First-principles data

the reaction Mo(CO)2* → Mo(CO)* + CO* on Mo/Si-terminated tetragonal MoSi2(110)
functional: r2SCAN+rVV10//rev-vdW-DF2
remark: this method puts whole depositions too far uphill
reaction energy for separately adsorbed reactants and products: 0.55 eV

bilayer of GaSe-type Ga2SSe (S-Ga-Ga-Se from the bottom) on ZrS2 in AbC AccA stacking, atomic planes listed from the bottom, A/B/C for anions, layers strained to share one in-plane unit cell
functional: optB86b-vdW
remark: not checked against measurements; sensitive to the choice of valence shells
interlayer separation measured between the facing planes of atoms: 3.021 angstrom

HfO2/SiO2 on Si0.5Ge0.5(001) strained to Si, O atom (bonded to 2 Si at 1.62 to 1.69 Å with an angle of 141°; 3.4 Å from the defect's centre; 1.0 Å into the amorphous SiO2 from the Si0.5Ge0.5/SiO2 interface at the channel's upper face) at a Si dangling bond (backed by two Si and one Ge) (charge -1; 0.2 Å into the Si0.5Ge0.5 from the Si0.5Ge0.5/SiO2 interface at the channel's upper face) in a stack
functional: HSE06 ΔSCF
remark: atoms' shifts narrowly missed their lab check; one small model of the interface; the alloy is an ordered stand-in
change in the same atom's O 1s binding energy on introducing the defect: -0.52 eV

hydroxylated α-cristobalite SiO2(101) (single silanols, 4.9 OH/nm²), band of the Hf-Cl stretch of Cl bonded to Hf (mixed with the skeletal bend at Ge bonded to four O; the lower in wavenumber of 2 such; one mode per cell) at the reacting site after the step Ge-O-H* + HfCl4 → Ge-O-HfCl3* + HCl (earlier: GeCl4 binds at O-H and loses Cl as HCl, then H2O replaces the grafted group's Cl with OH, releasing HCl (three times)), cell area 1.6 nm²
functional: PBEsol
remark: not checked against measurements; the product may have lower forms; less sure, as it couples to atoms that were held; rough, from few k-points
I_IR per cell (in-plane, x + y): 17 km/mol

hexagonal Pd2Si (P-62m, no. 189), tin replacing silicon, most favorable crystallographically distinct site, rich conditions limited only by the pure elements or spontaneous vacancies, no other intermetallics or compounds included
functional: r2SCAN
remark: not checked against measurements
solution energy of Sn under Pd-rich conditions, relative to bulk Sn: -1.71 eV
solution energy of Sn under Si-rich conditions, relative to bulk Sn: 0.37 eV

Ru(0001), with a quarter layer of O in hcp hollows (2×2), band of the antisymmetric Hf-N stretch of N bonded to two C and Hf (mixed with the skeletal bend at N bonded to two C and Hf; rock of CH3 bonded to N; one mode per cell) at the reacting site after the step Hf(NMe2)4 → Hf(NMe2)3* + NMe2*, 1.0 nm² cell
functional: PBEsol
remark: the product may have lower forms
mean length of the bonds involved in the stretch: 2.069 angstrom

Co substituting for Si at the (101) twin boundary in MnP-type NiSi, 0.99 solute atoms per nm²
functional: LDA + Landauer transport
remark: the same calculation in r2SCAN missed its lab check on pure metals' clean boundaries; a lower structure may exist; what a magnetic solute adds depends strongly on the functional; may not be converged
spin-up specific resistance: 4.40 fΩ m²
spin-resolved specific resistance (spin down): 4.63 fΩ m²

rhombohedral LaAlO3 (R-3c), Sr on La's site next to interstitial H, in its lowest form at each charge
functional: HSE06
remark: not checked against measurements
(+/0) thermodynamic transition level above the valence band edge: 0.14 eV

Si0.5Ge0.5(100) with OH at each dimer's Si site and H at its Ge site, arranged on alternate sides of the dimer row, band of the antisymmetric C-H stretch of CH3 bonded to N (the lower in wavenumber of 2 such; 8 modes per cell) at the reacting site after the step O-H* + Hf(NMe2)4 → O-Hf(NMe2)3* + HNMe2, cell area 1.2 nm²
functional: PBEsol
remark: not checked against measurements; one random arrangement of the alloy; the product may have lower forms
IR intensity per cell with the field normal to the surface: 100 km/mol

amorphous In-Ga oxide (In:Ga = 2:1), O atom (bonded to 2 In and 2 Ga; to 1 In and 2 Ga without the defect; 2.55 Å from the defect) at an O vacancy holding two H (charge 0; as two H on metals; the missing O was bonded to 2 In and 2 Ga; nearest metals Ga at 2.0 Å, Ga at 2.0 Å, In at 2.6 Å, In at 2.6 Å and Ga at 3.5 Å)
functional: r2SCAN
remark: not checked against measurements; a learned potential made the glass; with the core hole its sign may differ
initial-state contribution to the O 1s binding energy shift from the average over O atoms in the defect-free film: 0.45 eV
ΔE_B(O 1s, initial state) with respect to the same site in the defect-free cell: 0.11 eV

monoclinic HfO2 (P21/c), C on O's site next to interstitial Cu, charge 0, spin 1/2, on the O site with 4 Hf at a mean 2.20 Å, about C1 symmetry, nucleus: Hf with 6 O at 2.04 to 2.25 Å and 1 C at 2.33 Å, 2.33 Å from the atom with the most spin
functional: HSE06
atomic spin population (Voronoi partitioning): 0.077 electrons
l = 0 projected spin population in the atom's PAW sphere: 0.002 electrons
p-projected spin magnetization within the atom's PAW sphere: 0.007 electrons
N_d↑ − N_d↓ in the atom's PAW sphere: 0.060 electrons

amorphous In-Ga-Zn oxide (In:Ga:Zn = 2:3:1), In atom (neighbours O at 2.13, 2.14, 2.14, 2.21 and 2.21 Å; H at 1.92 Å; nearest metal Ga at 3.17 Å; 1.92 Å from the defect) at interstitial H (charge -1; as H on metal; nearest metals In at 1.9 Å, In at 1.9 Å, In at 2.8 Å, Ga at 3.0 Å and Ga at 3.1 Å)
functional: r2SCAN
remark: such values missed their lab check, which had only other elements; a learned potential made the glass; usually not the lowest form at this charge; includes a lasting rearrangement of the glass
¹¹⁵In C_Q: 127 MHz
EFG asymmetry parameter η: 0.44

adsorbed CO on NiAl(110) (mixed Al/Ni termination, Al(CH3) precoverage 4.3 nm⁻²), surface cell area 0.94 nm²
functional: rev-vdW-DF2
remark: this method missed its lab check on clean surfaces
energy of adsorption (negative = exothermic): -1.34 eV
E_ads − E_ads(clean surface), positive if weaker: -0.06 eV

aluminum-assisted abstraction MoCl5* + Al* → MoCl4* + AlCl* on Mo(321) precovered with 5.4 Al per nm², surface cell area 1.11 nm²
functional: r2SCAN+rVV10//rev-vdW-DF2
remark: the same calculation in rev-vdW-DF2 missed its lab check on clean surfaces' barriers; the clean surface was searched harder than the layer
E_TS(covered) − E_TS(clean), both relative to the gas phase: 2.42 eV

polar orthorhombic Hf0.5Zr0.5O2(111) thin film (space group Pca2_1) with platinum (111) top and bottom electrodes shorted together, 6 cation planes thick, ordered alloy, fcc Pt strained to fit the film, abrupt single-domain model, polarization counted from cubic fluorite, with 1 O removed for each outermost cation at its top interface, polarized away from the top interface
functional: PBEsol with a finer k-mesh on r2SCAN+rVV10 geometries
remark: not checked against measurements; an electrode reconstructed in the reference capacitor; includes any change in the interface's reconstruction
energy of the oxygen-poor interface relative to the stoichiometric one (uncorrected, chemical potential set by O2 at 0 K): 2.79 eV per O removed

Ge(111), with one Cl on each top Ge atom, etch step F(g) → F (on the site's own Ge), with none of the surface's bonds parted (the first reaction of F• near the Ge-Ge back bond of (*Ge)3GeCl), 1.25 nm² cell
functional: HSE06-D3(BJ)//r2SCAN+rVV10
remark: not checked against measurements; a state is metallic, and so sensitive to the k-mesh; its electronic state is in doubt
E(product) − E(separated reactants): -2.11 eV